Simulation summary

r2SCAN predicts that CoLa2N3 in Immm, orthorhombic has a permittivity at 633 nm (ε1) of 6.7 and a permittivity at 633 nm (ε2) of 6.1.